First-principles data

With MS2, we obtain for strontium replacing barium (Sr(Ba)) in rhombohedral Ba2Mg17 (R-3m, no. 166) (1 in 4) a density of states N(E) averaged over approximately EF ± 0.4 eV of 0.504 states/eV per atom.